HSE06@PBE predicts that AlB<sub>7</sub>N<sub>8</sub> (space group P-6m2, #187) (at a pressure of 1 GPa) has a theoretical minimum direct band gap of 4.062 eV.
PBEsol0 gives ordered GeS<sub>0.25</sub>Se<sub>0.75</sub> (space group Pm, #6) (uniaxial ε_[100] = +2%, ε<sub>⊥</sub> = 0) a theoretical minimum direct band gap of 2.305 eV.
LDA gives In<sub>2</sub>GeSiO<sub>7</sub> (space group Cm, #8) (applied [100]–[010] shear of +3%) a theoretical minimum direct band gap of 2.331 eV.
PBEsol gives Ba<sub>2</sub>TiSnO<sub>6</sub> (barium titanium tin oxide) (space group P4/mmm, #123) a theoretical minimum direct band gap of 2.651 eV.